Computed values

tetragonal CuCaSb2 (P4/nmm, tetragonal) / DFT-PBEsol / E_form: -0.51 eV atom⁻¹
cubic Nb2SrBaO6 (Fm-3m, cubic) / MACE-MPA-0 (machine-learned potential) / E_form: -2.91 eV atom⁻¹